Computed values

[scalar-relativistic r2SCAN] an isolated pair of neutral Al and Xe atoms, lowest electronic state found, head-on collision, by centre-of-mass energy (remark: not checked against measurements): turning-point distance for a collision energy of 1000 eV = 0.553 Å, turning-point distance for a collision energy of 3000 eV = 0.3698 Å
[r2SCAN on r2SCAN+rVV10 geometries] Mg in place of Al at the 180° domain wall on (21-30) in wurtzite AlN, an IDB* with a kink every 2½ cells, whose step moves those kinks, charge -1, one defect per 82 Å² of wall (remark: not checked against measurements; uncorrected for its images' field, which can attract the wall): trapping energy of the defect at the domain wall, positive if attractive = 0.064 eV, abs(E_domain 1 − E_domain 2) of the defect = 0.000 eV
[r2SCAN ΔSCF on r2SCAN+rVV10 geometries] adsorbate-free Ir(111), surface Ir atom (bonded to 9 Ir, and to C of the adsorbate; 0.1 Å above the adsorbate-free surface's top heavy atom) beside reacted Ru(EtCp)2 (split into C14H17Ru (on Ir) and H (on Ir)), adsorbed at an areal density of 0.98/nm² (remark: its lab check passed, but had no case like this; other products may be lower): Ir 4f7/2 core-level binding energy relative to EF (calibrated against one experimental peak) = 60.61 eV, Ir 4f7/2 CLS relative to the substrate component = -0.19 eV, initial-state contribution to the Ir 4f7/2 core-level shift relative to the substrate peak = -0.32 eV, core-hole screening contribution to the Ir 4f7/2 BE shift relative to the substrate signal = 0.13 eV
[ωB97M-V//r2SCAN+rVV10] amorphous Si3N4 film surface with NH2 and NH site densities of 4.3 and 4.3 nm⁻², respectively, reaction N-H* + HfCl4 → N-HfCl3* + HCl at a full inhibitor layer of 1,2,4-triazole (bound by triazole + NH2* → C2H2N3* + NH3; 3.4 per nm²), less one molecule per cell,, slab cell with a surface area of 1.16 nm² (remark: not checked against measurements; an unconfirmed saddle; its edge-sharing tetrahedra may be unusually reactive; one patch of a glass that a learned potential made; the slab has a lower form): apparent barrier (transition state vs. separated reactants) = 0.15 eV, activation energy from the adsorbed state = 2.39 eV, ETS(inhibited) − ETS(uninhibited), each at its best site = 1.48 eV